First-principles data

RPBE predicts that the (110) AgNaO surface (F-43m) (6.0 Å thick layer) has a calculated smallest valence-to-conduction band gap at the same k-point of 0.498 eV.